1. InP, iodine incorporated on the phosphorus sublattice (I_{P}), net charge +2 e: PBEsol I–In distance to the 4 nearest In neighbors 3.01 angstrom, spring constant along the I–In axis for each of the 4 nearest In atoms 1.6 eV/Å²